Simulation summary

We ran DFT (r2SCAN) on Ca$_6$Ge$_2$O (P2$_1$/c) and found that its a-axis length is 6.782 Å, its b is 6.906 Å and its c lattice constant is 11.78 Å.
We ran DFT (r2SCAN) on a Ga dopant on an In site (site 2 of 6) in AlIn$_6$P$_7$ (R3m) (1 out of 18) and found that its a-axis length is 4.116 Å, its c lattice constant is 70.66 Å, its avg. dopant–NN distance (4 neighbors) is 2.391 Å and its relative change in volume per atom is -1.132 %.
We ran DFT (r2SCAN) on AuInSc (P$\bar{6}$2m) and found that its a-axis length is 7.640 Å and its c lattice constant is 3.632 Å.
We ran DFT (r2SCAN) on a Ge dopant on a Ga site in Ga$_6$LaY$_2$ (P$\bar{3}$1m) (1 out of 18) and found that its a-axis length is 7.297 Å, its c lattice constant is 4.258 Å, its avg. dopant–NN distance (3 neighbors) is 2.466 Å and its relative change in volume per atom is -0.275 %.
When Ti substituting for Sc (7-fold site) in Sc4Ir3 (R-3m) (1 in 16) is calculated with DFT (r2SCAN), the a-axis length is 4.499 Å, the c lattice constant is 22.09 Å, the avg. dopant–NN distance (7 neighbors) is 2.685 Å and the relative change in volume per atom is -0.819 %.
When GdMg$_3$ (Fm$\bar{3}$m) is calculated with DFT-PBEsol (remark: not the ground state), the a-axis length is 7.279 Å. Experiment gives it a = 7.3 Å (β1 fcc, precipitate in Mg alloy).
When Ga substituting for Al (13-fold site) in Ti6Ir7Al16 (Fm-3m) (1 in 16) is calculated with DFT (r2SCAN), the a-axis length is 12.08 Å, the avg. dopant–NN distance (13 neighbors) is 2.852 Å and the relative change in volume per atom is 0.059 %.
When Cl substituting for O (2-fold site) in Rb3NaW2O8 (P-3m1) (1 in 24) is calculated with DFT (r2SCAN), the a-axis length is 6.185 Å, the c lattice constant is 8.026 Å, the ⟨d$_{NN}$⟩ at the dopant site is 2.447 Å and the relative change in volume per atom is 2.973 %.
We ran DFT (r2SCAN) on an In dopant on a Ge site in Ge$_3$Ti$_5$ (P$\bar{3}$1m) (1 out of 18) and found that its a-axis length is 7.572 Å, its c lattice constant is 5.214 Å, its avg. dopant–NN distance (11 neighbors) is 2.831 Å and its relative change in volume per atom is 1.064 %.
We ran DFT (r2SCAN) on a Sn dopant on a Ga site (9-fold site) in Co$_2$Ga$_4$Hf$_3$ (P$\bar{6}$) (dopant: Sn, 8.33%) and found that its a-axis length is 6.595 Å, its c lattice constant is 3.818 Å, its avg. dopant–NN distance (9 neighbors) is 2.830 Å and its relative change in volume per atom is 2.144 %.
We ran DFT (r2SCAN) on a Mg dopant on a Ti site in LN-type zinc metatitanate (dopant: Mg, 12.5%) and found that its a-axis length is 5.077 Å, its c lattice constant is 13.81 Å, its avg. dopant–NN distance (3 neighbors) is 2.018 Å and its relative change in volume per atom is 0.195 %.
When a P dopant on a Te site in STeW (P$\bar{6}$m2) (1 out of 8) is calculated with r²SCAN+D3(BJ), the a-axis length is 3.286 Å, the c lattice constant is 13.39 Å, the avg. dopant–NN distance (3 neighbors) is 2.424 Å and the relative change in volume per atom is -2.363 %.
We ran DFT (r2SCAN) on a Sn dopant on an Al site (next to 6 Al and 6 Co) in Al$_5$Co$_2$ (P6$_3$/mmc) (1 out of 20) and found that its a-axis length is 7.692 Å, its c lattice constant is 7.533 Å, its avg. dopant–NN distance (12 neighbors) is 2.652 Å and its relative change in volume per atom is 2.586 %.
When As$_2$GeTe$_4$ (R$\bar{3}$m) is calculated with r²SCAN+rVV10, the a-axis length is 4.084 Å and the c lattice constant is 40.35 Å. When As2GeTe4 (R-3m) is measured, a = 4.083, c = 40.38 Å (trigonal).
When BaInTaO5 (C2/c) is calculated with hybrid DFT (HSE06), the a-axis length is 7.298 Å, the b is 9.778 Å and the c lattice constant is 7.736 Å.
We ran DFT (r2SCAN) on Al$_5$Ba$_5$In (P$\bar{6}$m2) and found that its a-axis length is 6.076 Å and its c lattice constant is 11.36 Å.